{"compound": "wurtzite GaN", "system": "Li_{Ga}-Liᵢ pair, lowest-energy configuration for each charge state", "method": "HSEsol", "remark": "not checked against measurements", "relaxation volume (charge state +1, electron reservoir at the VBM) [Å^3]": 6.9, "relaxation volume ΔV_rel of the +1 charge state, Fermi energy at the conduction band edge [Å^3]": 12.7, "linear strain dependence of the formation energy under in-plane biaxial tension on (001), defect charge +1, Fermi level pinned at the valence band edge [meV/%]": -190, "rate of change of the formation energy with uniaxial-stress tensile strain along [100], q = +1, Fermi energy at the valence band edge, lowest value over orientations [meV/%]": -70, "formation energy change per unit tensile strain under [100] uniaxial stress, highest value over orientations, q = +1, EF at the valence band maximum [meV/%]": -60}